At the r2SCAN meta-GGA level, the gallium scandium nitride Ga$_2$Sc$_3$N$_5$ (space group C2/m) shows a computed E$_g$ (direct) of 1.921 eV. At the WC level, ScTiMn4 (space group F-43m) (spins tetrahedral) (remark: doubtful: it includes the strain energy of another functional's geometry) shows an energy relative to the solution from a ferromagnetic initial guess of 6.292 meV per Mn atom. According to r2SCAN+D3(BJ), the vanadium tin selenide V$_2$Sn$_3$Se$_{10}$ (space group P-3m1) (at 4 gigapascals) has a lattice parameter along the a axis of 3.654 Å, a length of lattice vector c of 28.32 Å, a mass per unit volume of 6.329 g cm⁻³, an average nearest-neighbor distance ⟨d$_{NN}$⟩ of 2.603 Å, a shortest V nearest-neighbour distance of 2.523 Å and a longest V bond length in the first coordination shell of 2.525 Å. According to PET-OMat-S+D3(BJ) (machine-learned potential), the bismuth indium sulfide BiInS$_3$ (space group R3m) has a C44 of 13.33 GPa and a Poisson's ratio (Voigt–Reuss–Hill average) of 0.319. According to GGA-PBEsol, Cu$_3$BrI$_2$ (space group Imm2) has a min. optical phonon freq. at Γ (imag. as negative) of 44.05 1/cm. According to r2SCAN meta-GGA, HfCuGa$_2$ intermetallic (space group Cmcm) has an electronic density of states near the Fermi level (within about 0.2 eV) of 0.429 states/eV per atom. At the PET-OMat-S (machine-learned potential) level, Hf$_3$Mn$_5$Zn$_2$ intermetallic (space group Amm2) shows a min. optical phonon freq. at Γ (imag. as negative) of 45.95 1/cm. According to GGA-PBEsol, the indium ruthenium phosphide InRu$_2$P (space group Cmcm) (lattice parameters set to MgRu$_2$P values) has an electronic density of states near the Fermi level (within about 0.2 eV) of 0.673 states/eV per atom. At the DD-RSH-CAM level, BiCo$_2$AsS$_2$ (space group P2$_1$) shows a computed E$_g$ (direct) of 1.643 eV. According to r2SCAN meta-GGA, SrGeP$_2$O$_8$ (space group C2/m) has a lattice parameter along the a axis of 7.852 Å, a length of lattice vector b of 5.088 Å, a length of lattice vector c of 7.353 Å, a mass per unit volume of 3.970 g cm⁻³, an average nearest-neighbor distance ⟨d$_{NN}$⟩ of 1.642 Å and an angle between the a and c axes of the conventional cell of 94.32 deg. At the HSE06 hybrid DFT level, In$_2$Si$_2$O$_7$ (indium disilicate) (space group P2$_1$/c) (remark: doubtful: it includes the strain energy of another functional's geometry) shows a formation energy from the elements of -2.40 eV atom⁻¹. According to rMGGAC, Ta$_7$Cu$_6$ intermetallic (space group R-3m) has an electronic density of states near the Fermi level (within about 0.4 eV) of 0.741 states/eV per atom. At the HSE12 level, Sn$_2$GeSi$_5$ (space group Imm2) shows a computed energy band gap of 0.78 eV. At the rev-vdW-DF2 level, SnS$_2$ (tin(IV) sulfide) (space group R-3m) shows a modulus of rigidity (Hill average) of 20.53 GPa, an E$_{Hill}$ of 51.03 GPa, a C11 of 120.5 GPa, a C12 of 29.00 GPa and a C13 of 11.21 GPa. At the GGA-PBEsol level, the strontium iron rhodium arsenide SrFeRhAs$_2$ (space group C2) (remark: doubtful: it relaxed to a cell whose proportions differ from the given one's by over 8%) shows a mean atomic volume of 18.4 A^3/atom. According to r2SCAN+D4, C$_5$H$_4$O$_3$ (space group P2$_1$/c) (at 4 gigapascals) has an average electron effective mass of 2.33 m_e.